## pristine monoclinic HfO2(-111), surface Hf atom (bonded to 6 O, and to O of the adsorbate; 0.9 Å below the adsorbate-free surface's top heavy atom; one of 3 alike) beside intact adsorbed Mo(CO)6, at a coverage of 0.76/nm²
r²SCAN on r²SCAN+rVV10 geometries results
ground-state QTAIM charge of Hf: 2.67 e
net Bader charge of the core-ionized hafnium atom, core-hole charge included: 2.78 e
initial-state Hf 4f7/2 CLS range over like atoms (max − min): 0.34 eV